DFT results

* O on Ni/Cu/Ni(111) (ε = +7%): PET-MAD (a learned potential) O adsorption energy at 1/4 ML coverage -4.10 eV, O adsorption energy (θ = 1/4 → 1/2 ML) -3.28 eV, adsorption energy E_ads of the O added between 1/2 and 1 ML -1.71 eV, ν_⊥(O) at 1/4 ML 465 cm^-1
* oxygen on Ru(0001): RPA (GPAW) O adsorption energy at 1/4 ML coverage -2.83 eV, O adsorption energy (θ = 1/4 → 1/2 ML) -2.27 eV, adsorption energy E_ads of the O added between 1/2 and 1 ML -1.64 eV
* oxygen on Ir(111): PET-MAD (a learned potential) O adsorption energy at 1/4 ML coverage -2.75 eV, O adsorption energy (θ = 1/4 → 1/2 ML) -2.39 eV, adsorption energy E_ads of the O added between 1/2 and 1 ML -1.14 eV, ν_⊥(O) at 1/4 ML 480 cm^-1
* O-covered Ni(111): the mean of r²SCAN and BEEF-vdW O adsorption energy at 1/4 ML coverage -2.38 eV, O adsorption energy (θ = 1/4 → 1/2 ML) -1.38 eV, adsorption energy E_ads of the O added between 1/2 and 1 ML 0.184 eV, work function shift at 1/4 ML coverage 0.91 eV, ν_⊥(O) at 1/4 ML 510 cm^-1, ΔE_swap of the top two layers with O adsorbed 0.00 eV per atom
* O-covered Os(0001) under a strain of +4%: PET-MAD (a learned potential) O adsorption energy at 1/4 ML coverage -3.85 eV, O adsorption energy (θ = 1/4 → 1/2 ML) -3.33 eV, adsorption energy E_ads of the O added between 1/2 and 1 ML -2.72 eV, ν_⊥(O) at 1/4 ML 485 cm^-1
* oxygen on Cu(111) at +3% strain: the mean of r²SCAN and BEEF-vdW O adsorption energy at 1/4 ML coverage -1.69 eV, O adsorption energy (θ = 1/4 → 1/2 ML) -0.482 eV, adsorption energy E_ads of the O added between 1/2 and 1 ML 0.924 eV, work function shift at 1/4 ML coverage 1 eV, ν_⊥(O) at 1/4 ML 428 cm^-1, ΔE_swap of the top two layers with O adsorbed 0.00 eV per atom